Computed values

crystal & space group & method & E_form [eV/atom] \\
\hline
K2SbO3F & I4mm & RPA@r²SCAN & -2.02 \\
KLiTa2O6 & #225 & DFT-PBEsol & -2.70 \\
LaAuGa & #44 & DFT (r2SCAN) & -0.91 \\
MgTeO4 & I-4 & hybrid DFT (HSE06) & -1.44 \\